Computed values

NaLuS$_2$ (sodium lutetium sulfide) (R$\bar{3}$m, No. 166) by r²SCAN → rms displacement along one axis at 0 K (Na) 0.070 Å, rms displacement along one axis at 0 K (Lu) 0.034 Å, rms displacement along one axis at 0 K (S) 0.050 Å
Mg2GeO4 (Fd-3m) by r²SCAN → rms displacement along one axis at 0 K (Mg) 0.047 Å, rms displacement along one axis at 0 K (Ge) 0.032 Å, rms displacement along one axis at 0 K (O) 0.050 Å
Sr$_2$P$_2$TeO$_9$ (P$\bar{1}$, No. 2) by r²SCAN → rms displacement along one axis at 0 K (Sr) 0.043 Å, rms displacement along one axis at 0 K (P) 0.042 Å, rms displacement along one axis at 0 K (Te) 0.033 Å, rms displacement along one axis at 0 K (O) 0.061 Å
MgMnIn$_4$S$_8$ (R3m, No. 160) by r²SCAN → rms displacement along one axis at 0 K (Mg) 0.058 Å, rms displacement along one axis at 0 K (Mn) 0.052 Å, rms displacement along one axis at 0 K (In) 0.041 Å, rms displacement along one axis at 0 K (S) 0.052 Å
Fe$_2$As (diiron arsenide) (P4/nmm, No. 129) by r²SCAN → rms displacement along one axis at 0 K (Fe) 0.046 Å, rms displacement along one axis at 0 K (As) 0.041 Å
SrZn2P2 (P-3m1) by r²SCAN → rms displacement along one axis at 0 K (Sr) 0.041 Å, rms displacement along one axis at 0 K (Zn) 0.047 Å, rms displacement along one axis at 0 K (P) 0.049 Å
Li$_5$Sn$_2$ (R$\bar{3}$m, No. 166) by r²SCAN → rms displacement along one axis at 0 K (Li) 0.098 Å, rms displacement along one axis at 0 K (Sn) 0.044 Å
olivine-type Mg$_2$SiSe$_4$ by r²SCAN → rms displacement along one axis at 0 K (Mg) 0.063 Å, rms displacement along one axis at 0 K (Si) 0.048 Å, rms displacement along one axis at 0 K (Se) 0.044 Å